DFT results

ordered Mg₀.₂₅Zn₀.₇₅Te (P6₃mc), lattice fixed to that of Zn₃CdTe₄ / LDA / conduction-band effective mass 0.10 mₑ
LiV₂O₄ (Imma) / r2SCAN / maximum site-projected spin moment 1.460 μB
Hf3Mo3Sn2 (R32), +2.4% biaxial strain in the (11-20) plane, other dimensions held / r2SCAN / DOS near E_F (about ±0.2 eV) 0.942 states/eV per atom / ΔE vs. the undeformed cell 22.25 meV atom⁻¹ / half-trace of the in-plane stress tensor (compression negative) 7.612 GPa
Cd₂PbSSe₂ (I4̄m2), lattice fixed to that of Cd₂HgSSe₂ / PBE / mean nearest-neighbour (NN) spacing 2.602 Å / ⟨d⟩ from the Pb site to its 4 NNs 2.867 Å
V₂SiN (P4/mmm) / PBE (remark: not the ground state) / volume per atom 11.9 A^3/atom
LiFeS2 (C2/m) / PBEsol / ⟨d⟩ from the Fe site to its 6 NNs 2.267 Å
alpha-cristobalite SiO2 (P41212) / MACE-MPA-0 (machine-learned potential) / energy relative to the Fddd phase -16.64 meV atom⁻¹
ordered Sc₀.₅In₀.₅N (P4/mmm) / PBE+D3(BJ)-ATM / conduction-band effective mass 0.11 mₑ
LuScTe2 (R-3m) / SevenNet-0 (machine-learned potential) / incompressibility 57 GPa
ordered GaP₀.₅As₀.₂₅Sb₀.₂₅ (R3m), lattice fixed to that of In₄P₂AsSb / PBE / Hill-averaged shear modulus G_H 24.08 GPa / E_Hill 48.16 GPa / single-crystal elastic constant C11 48.67 GPa / single-crystal elastic constant C12 2.81 GPa / single-crystal elastic constant C13 -1.66 GPa / single-crystal elastic constant C33 48.29 GPa
Fe₃CoPtNi (P4mm) / r2SCAN / DOS near E_F (about ±0.2 eV) 0.870 states/eV per atom / spin polarization near E_F -68.76 % / maximum site-projected spin moment 3.128 μB
Cs₂AuSbCl₆ (P4/mmm) / PBEsol / mass per unit volume 4.378 g cm⁻³ / mean nearest-neighbour (NN) spacing 2.797 Å / unit cell dimension a 5.223 Å / cell length c 11.08 Å / ⟨d⟩ from the Cl site to its 2 NNs 2.665 Å